bare Ir(111) surface, ordered monolayer of the thiol C11H22S (R-SH → RS* + ½ H2, R = undec-10-enyl), 3.93 × 10¹⁴ molecules/cm², 1 per cell / BEEF-vdW on rev-vdW-DF2 geometries (remark: not checked against measurements) / work function of the bare surface 5.72 eV
bare Pt(111), ordered monolayer of the carboxylic acid C12H22O2 (R-COOH → RCOO* + ½ H2, R = undec-10-enyl), 4.28 molecules per nm², 2 per cell / optB88-vdW on rev-vdW-DF2 geometries (remark: not checked against measurements; noisy by about 0.05 eV) / work function of the bare surface 6.00 eV
bare Al(111) surface, ordered monolayer of the carboxylic acid C12H22O2 (R-COOH → RCOO* + ½ H2, R = undec-10-enyl), 4.15 × 10¹⁴ molecules/cm², 2 per cell / rev-vdW-DF2 (remark: not checked against measurements) / work function of the bare surface 4.23 eV
unfunctionalized RuO2(110), ordered monolayer of the phosphonic acid C18H39O3P (R-PO(OH)2 → RPO3H* + H*, R = octadecyl, H* on a surface anion), 2.55 × 10¹⁴ molecules/cm², 1 per cell / optB88-vdW on rev-vdW-DF2 geometries (remark: not checked against measurements; r2SCAN+rVV10's magnetism here may be an artefact; noisy by about 0.05 eV) / work function of the bare surface 5.75 eV